Simulation summary

Calculations on In3Al2N4As (space group R3m) with DFT-HSE06 (remark: doubtful: it includes the strain energy of another functional's geometry) yield an E$_{form}$ of -0.25 eV per atom.

Calculations on TaNbRu$_5$Co (space group P4/mmm, no. 123) with HISS yield a DOS near E$_F$ (about ±0.4 eV) of 0.773 states/eV per atom.

With SCAN+rVV10, we obtain for a cadmium-on-zinc substitution in LiNbO3-type ZnTiO$_3$ (space group R3c, no. 161) (1 out of 8) (remark: doubtful: it includes the strain energy of another functional's geometry) a substitution energy E$_{sub}$ of 0.95 eV.

With DFT-PBEsol, we obtain for Co5Cu2 (space group P3m1) an a-axis lattice constant of 2.464 Å and a c-axis lattice parameter of 28.37 Å.

Calculations on Ti$_4$NbCo$_5$ (101) (space group P4/mmm, no. 123) (11.4 Å thick film) with DFT-r2SCAN yield a DOS near E$_F$ (about ±0.2 eV) of 0.653 states/eV per atom, a spin polarisation near the Fermi level of 40.65 % and a largest on-site spin moment of 1.567 μB.

With MGGAC, we obtain for Sc$_2$Pd$_3$Au$_4$ (100) (space group C2/m, no. 12) (8.6 Å thick film) a DOS near E$_F$ (about ±0.2 eV) of 0.556 states/eV per atom.

With LMBJ, we obtain for La$_2$GeMoO$_8$ (space group I-4, no. 82) a calculated widest band gap in the vicinity of the Fermi level of 3.061 eV and a calculated highest occupied to lowest unoccupied eigenvalue gap of 3.061 eV.

Calculations on Zr substituting for Y in YAgS2 (space group P212121) (25% Zr) with DFT-HSE06 (remark: doubtful) yield a net μ$_{spin}$ per cell of 0.333 μB and a largest on-site spin moment of 0.158 μB.

Calculations on a neutral Al vacancy (next to 4 Co and 4 Ni) in Co2NiAl3 (space group P4/mmm) (24-atom cell, from the pure elements) with DFT-r2SCAN yield a ΔE$_f$ of 2.85 eV.

With PBEsol+D3(BJ), we obtain for Ag substituting for Cd in CdInGaO4 (space group Cm) (1 in 4) a net μ$_{spin}$ per cell of 0.937 μB and a largest on-site spin moment of 0.386 μB.

With DFT-HSE06, we obtain for the (110) surface of Ir2PtNiAl4 (space group P4mm) (4.2 Å film) (remark: doubtful: it includes the strain energy of another functional's geometry) a surface energy γ of 2.02 J m⁻².

Calculations on Nb$_6$InS$_8$ (space group P3, no. 143) with DFT-PBEsol yield an a-axis lattice constant of 9.545 Å and a c-axis lattice parameter of 3.338 Å.

With r²SCAN+D3(BJ), we obtain for a neutral strontium vacancy in Dion–Jacobson layered perovskite CsSr$_2$Nb$_3$O$_{10}$ (32-atom simulation cell) a net μ$_{spin}$ per cell of 2 μB and a largest on-site spin moment of 0.321 μB.

With HISS+SOC, we obtain for the (110) surface of Pb2Sn2S3Se (space group P4mm) (11.7 Å film) a CBM depth below vacuum of 3.23 eV.

With DFT-r2SCAN, we obtain for Mn substituting for Fe in RbFe2Te3 (space group C2221) (1 in 8) (remark: doubtful: the cells may differ in a second way, such as a distortion that only some of them made, so their differences needn't come from the stated change) a DOS near E$_F$ (about ±0.4 eV) of 0.386 states/eV per atom.

With DFT-r2SCAN, we obtain for a (101) thin film of CoAu$_5$ (≈11-Å-thick layer, film plane {331} in the underlying cubic frame, outermost Au exchanged for Ag) a WF of 4.39 eV.

With DFT-HSE06, we obtain for BiSb$_7$O$_{14}$ (space group P1, no. 1) (remark: doubtful: it includes the strain energy of another functional's geometry) a Bi$_4$O$_7$–Sb$_4$O$_7$ mixing energy (P-1 endmembers as reference) of -30.76 meV per atom.

With DFT-PBEsol, we obtain for FeB$_4$ (space group P6$_3$/mmc, no. 194) a DOS near E$_F$ (about ±0.4 eV) of 0.343 states/eV per atom and a spin polarisation near the Fermi level of -1.84 %.

With DFT-PBEsol, we obtain for MgHgAs (space group P-1) a ρ of 6.804 g cm⁻³, a mean NN distance of 2.610 Å and a mean separation ⟨d⟩ between magnesium and its 9 closest neighbors of 3.044 Å.

With DFT-HSE06, we obtain for GaAl$_3$As$_3$Sb (11-20) (space group P3m1, no. 156) (4.1 Å thick film) a calculated band-gap energy of 2.45 eV.

Calculations on Ca2TaNb3Ru6 (space group I4mm) with DFT-r2SCAN yield an incompressibility of 141 GPa.

With DFT-PBEsol, we obtain for Y$_2$RuFe$_3$ (space group P6$_3$/mmc, no. 194) a DOS near E$_F$ (about ±0.4 eV) of 1.075 states/eV per atom, a spin polarisation near the Fermi level of -18.21 %, a Voigt–Reuss–Hill shear modulus of 42.85 GPa, an aggregate Young's modulus Y (VRH) of 115.4 GPa, a second-order elastic constant C$_{11}$ of 185.5 GPa and a second-order elastic constant C$_{12}$ of 90.63 GPa.

With PBEsol+DMFT, we obtain for Mo substituting for V in Ni3V2O8 (space group Cmce) (1 in 4) a maximum long-time d-shell magnetic moment in the paramagnetic phase of 1.834 μB and a largest instantaneous d-shell magnetic moment of 1.885 μB.

With DFT-PBEsol, we obtain for Sc2TiO5 (space group Cmcm) an E$_{form}$ of -3.48 eV per atom.